* CaPd₄SnP₂ [#123]: r²SCAN (remark: metallic, and in good metals electrons carry most of the heat) B/G 4.33, longitudinal wave velocity 4.61 km s⁻¹, speed of sound (transverse waves) 1.94 km s⁻¹, average sound velocity 2.19 km s⁻¹, θ_D 250 K, minimum lattice thermal conductivity 0.70 W/mK
* Li₂PaNpN₄ [#119]: r²SCAN m_e* (DOS) 9.5 m0, effective density of states in the conduction band at 300 K 7.3e+20 cm^-3, spacing of the two lowest conduction bands in the spin channel of the CBM 0.04 eV, effective mass of holes 3.1 m0, m*_DOS,h 3.2 m0, effective density of states for holes at T = 300 K 1.4e+20 cm^-3